Computed values

Compound & Symmetry & Functional & Remark & Mean electron effective mass [electron masses] \\
\hline
AgCuHgI4 & P222 & WC & doubtful & 0.19 \\